DFT results

Calculations on the reaction triazole → C2H2N3* + H* (by N-H scission, opening one of the surface's Si-N bonds; triazole = 1,2,4-triazole) on amorphous Si3N4 with 4.3 NH2 and 4.3 NH per nm² (1.16 nm² cell) with ωB97M-V//r²SCAN+rVV10 (remark: r2SCAN+rVV10 missed its lab check on barriers; a lower path may exist; an unconfirmed saddle; its edge-sharing tetrahedra may be unusually reactive; one patch of a glass that a learned potential made; the slab has a lower form) yield an activation barrier from the adsorbed state of 0.92 eV and an ETS relative to the separated reactants of -0.19 eV. Calculations on Re2N (space group P63/mmc) (r2SCAN structure) with LAK + Boltzmann transport with a constant mean free path (remark: not checked against measurements) yield an orbital contribution to the transverse MR ratio (3-axis avg., B·λ = 100 T·nm) of 0.86 %, an orbital contribution to the transverse MR ratio (3-axis avg., B·λ = 1000 T·nm) of 21 %, a relative resistivity change from orbital motion in a longitudinal magnetic field, averaged over three axes at Bℓ = 100 T nm of 0.18 % and a relative resistivity change from orbital motion in a longitudinal magnetic field, averaged over three axes at Bℓ = 1000 T nm of 2.3 %. Calculations on the reaction [C6H15O3Si]* + HfCl4 → Cl* + [C6H15O3Si]HfCl3* at a full inhibitor layer of trimethoxy(propyl)silane (bound by Si(nPr)(OMe)3 → SiC6H15O3* + ½ H2; 1.9 per nm²) on bare Ru(0001) (1.57 nm² cell, gas at 10 Pa) with transition-state theory on optB88-vdW//r²SCAN+rVV10 (remark: not checked against measurements; from a constrained structure, not a true saddle; other bonds change too; the product can fall back, so it assumes a further step that takes 1 s; with estimated vibrations) yield a log₁₀ of the net reaction rate per surface site (s⁻¹) at 150 °C, side reactions ignored of -3.8, a log₁₀ of the net reaction rate per surface site (s⁻¹) at 250 °C, side reactions ignored of -5.6 and a log₁₀ of the net reaction rate per surface site (s⁻¹) at 350 °C, side reactions ignored of -6.8. Calculations on an In atom (bonded to 6 O; 3.18 Å from the defect) at an O vacancy holding one H (charge -1; as H on metal; the missing O was bonded to 1 In and 2 Ga; nearest metals Ga at 1.8 Å, Ga at 1.8 Å, In at 2.1 Å, Ga at 3.6 Å and Ga at 3.6 Å) in amorphous oxide with a metal composition of In:Ga:Zn = 2:3:1 with r²SCAN (remark: not checked against measurements; a learned potential made the glass; it may ionize in a larger cell; metals trap two of the electrons, and in HSE06 such forms are almost never as stable as charge +1; without the cell's charged background, about 0.2 eV higher per unit of positive charge; with the core hole its sign may differ) yield an initial-state chemical shift of the In 1s binding energy from its mean in the defect-free film of -0.45 eV and an initial-state In 1s core-level binding energy shift relative to the same atom in the defect-free structure of 0.01 eV. With HSE, we obtain for wz-GaN:Ca,Zr with 25% Ca and 25% Zr as percentages of all cation sites (single-domain, fully relaxed Ga24Ca12Zr12N48 supercell, one special quasi-random structure) (remark: not checked against measurements) an elastic modulus C11 of 214 GPa, an elastic modulus C12 of 120 GPa, an elastic modulus C13 of 106 GPa, an elastic modulus C33 of 154 GPa and an elastic modulus C44 of 65 GPa. Calculations on HCO* → CO* + H* on Co/Si-terminated CoSi2(110) with harmonic transition-state theory on RPBE//rev-vdW-DF2 (remark: the saddle is mainly another motion than the bond's breaking) yield a log10(kf/s⁻¹) at 200 °C of 7.6, a log10(kf/s⁻¹) at 300 °C of 8.7, a log10(kf/s⁻¹) at 400 °C of 9.4 and a log10(k_rev/s⁻¹) at 300 °C, per site at unit coverages of 1.0. With r²SCAN ΔSCF, we obtain for Bi replacing Al in corundum (alumina) (charge 0, atom: O with 4 Al at 1.87 to 2.05 Å, 3.1 Å from the defect) (remark: such values missed their lab check) an O 1s XPS chemical shift relative to the defect-free host of 0.02 eV, an initial-state component of the oxygen 1s XPS chemical shift, referenced to the defect-free host of 0.21 eV and a final-state contribution to the O 1s core-level shift relative to the perfect crystal of -0.19 eV. With DFT-LDA, we obtain for wz-AlN:Ca,Si with 8.33% Ca and 8.33% Si as percentages of all cation sites ((0001) film, εxx = εyy = -3%, single SQS cell (Al40Ca4Si4N48)) (remark: the same calculation in r2SCAN+rVV10 missed its lab check) a kt² of 3.2 %. Calculations on gaseous SnMe3(SMe) (name: (methanethiolato)trimethyltin) with PBE0-D3(BJ)//ωB97X-D3(BJ) (remark: not checked against measurements; the ion is at best metastable) yield an adiabatic electron affinity of -0.09 eV and a VDE (anion) of 1.31 eV. Calculations on H interstitial near the amorphous Al2O3/amorphous InGaZnO4 interface (d = 0.1 Å from interface 2 into a-Al2O3, bonding: 1 O (q = +1), 1 Ga (q = -1)) with HISS (remark: one site in one model; the H stays a proton, with its electrons on the stack's own atoms; its depth differs with its charge; the same calculation in HSE06 missed its lab check) yield an effective U for charge state 0 of -2.66 eV. Calculations on Sr-site-substituted SrTiO3 in the perovskite structure (4 Ca per 8 f.u.) (one quasi-random cell, (001) film at -3% biaxial strain, space group P42mc, pseudocubic axes a ≤ b, single domain at 0 K and fixed strain) with GGA-PBEsol (remark: the same calculation in r2SCAN+rVV10 missed its lab check; the perovskite cell's tilts and polarity may come from its cation order; for one orientation of the dopants; the cell is polar, so this may be a frozen ferroelectric's response; omits the quantum motion that keeps real SrTiO3 non-polar) yield an average static permittivity ⟨εs⟩ of 44.3, a static dielectric constant εs normal to the film plane of 27.2, a static κ along the a axis of 52.9, a static εr along b of 52.9 and a static dielectric tensor component εcc of 27.2. Calculations on the reaction O-H* + Hf(NMe2)4 → O-Hf(NMe2)3* + HNMe2 (Hf(NMe2)4 = tetrakis(dimethylamido)hafnium) at a full inhibitor layer of (dimethylamino)trimethylsilane (bound by SiMe3(NMe2) + H* → SiC3H9* + C2H7N; 3.0 per nm²), less one molecule per cell, on hydroxylated monoclinic ZrO2 (-111) surface with a bridging OH density of 4.5 nm⁻² (10 Pa gas pressure, 1.33 nm² cell) with transition-state theory on optB88-vdW//r²SCAN+rVV10 (remark: not checked against measurements; with estimated vibrations) yield a log₁₀ of the net reaction rate per surface site (s⁻¹) at 150 °C, side reactions ignored of -0.5, a log₁₀ of the net reaction rate per surface site (s⁻¹) at 250 °C, side reactions ignored of -1.6 and a log₁₀ of the net reaction rate per surface site (s⁻¹) at 350 °C, side reactions ignored of -2.3.